{"compound": "RhY₂Si₂", "space_group": "C2/m, No. 12", "method": "TM", "density of states within about 0.4 eV of the Fermi level [states/eV per atom]": 0.633}
{"compound": "Fe₂Ba₃O₅Te", "space_group": "P4/mmm, No. 123", "system": "Baᵢ× defect, supercell of 33 atoms", "method": "rMS-RPBEl", "remark": "not the ground state", "density of states within about 0.4 eV of the Fermi level [states/eV per atom]": 0.238, "spin polarisation near the Fermi level [%]": -28.11, "net spin moment of the cell [μB]": 26.03, "largest spin moment on one atom [μB]": 3.873}
{"compound": "NaCoCa₂N", "space_group": "P4/mmm, No. 123", "method": "r2SCAN-L", "density of states within about 0.4 eV of the Fermi level [states/eV per atom]": 0.530}
{"compound": "ZnRhHfSc", "space_group": "F-43m, No. 216", "system": "V_Rh× defect, supercell of 32 atoms", "method": "r2SCAN+SOC", "density of states within about 0.4 eV of the Fermi level [states/eV per atom]": 0.658}
{"compound": "CuIr₂Ta", "space_group": "P4/mmm, No. 123", "method": "r2SCAN+SOC", "density of states within about 0.4 eV of the Fermi level [states/eV per atom]": 0.268}
{"compound": "Pt₄Hf₃Si₄", "space_group": "C2/m, No. 12", "system": "Ni_Si defect (next to 3 Hf and 6 Pt), 1-in-12 replacement", "method": "BEEF-vdW", "density of states within about 0.4 eV of the Fermi level [states/eV per atom]": 0.417}
{"compound": "Rh₉Sc₂La", "space_group": "C2/m, No. 12", "method": "optB88-vdW", "density of states within about 0.4 eV of the Fermi level [states/eV per atom]": 1.013}
{"compound": "Pt₃CrY₂Si₄", "space_group": "P-4m2, No. 115", "system": "V_Pt× defect (5-fold site), supercell of 30 atoms", "method": "r2SCAN", "density of states within about 0.4 eV of the Fermi level [states/eV per atom]": 0.350, "spin polarisation near the Fermi level [%]": -1.67, "net spin moment of the cell [μB]": 8.239, "largest spin moment on one atom [μB]": 2.879}
{"compound": "ZrTa3C4", "space_group": "Pmmm", "system": "Ti substituting for Zr, 1 in 4", "method": "r2SCAN", "density of states within about 0.4 eV of the Fermi level [states/eV per atom]": 0.312}
{"compound": "Al₇Ni₂Co₅", "space_group": "C2/m, No. 12", "method": "HSE06", "density of states within about 0.4 eV of the Fermi level [states/eV per atom]": 0.258, "spin polarisation near the Fermi level [%]": 3.96, "largest spin moment on one atom [μB]": 1.206}
{"compound": "CrTa₅", "space_group": "Cmmm, No. 65", "system": "V_Cr× defect, supercell of 24 atoms", "method": "PBEsol", "density of states within about 0.4 eV of the Fermi level [states/eV per atom]": 1.163}
{"compound": "SrAgIn", "space_group": "P31m", "system": "Li substituting for Ag (next to 3 In and 6 Sr), 1 in 9", "method": "HSE06", "density of states within about 0.4 eV of the Fermi level [states/eV per atom]": 0.503}